Calculations on Ga4ZnAs4S (space group R3m) with r2SCAN+rVV10 yield a bulk modulus of 75 GPa.
With r2SCAN, we obtain for Tc5Co2 (space group R-3m) a bulk modulus of 253 GPa.